Simulation summary

At the HSE06 hybrid DFT level, a Ta interstitial in 4H-SiC [No. 186] (4H host, defect charge +3) (remark: from a small supercell, whose images affect the defect strongly) shows an on-site force constant of Ta (softest direction) of 36.2 eV/Å², an on-site force constant of Ta (intermediate direction) of 40.4 eV/Å² and an on-site force constant of Ta (stiffest direction) of 43.9 eV/Å².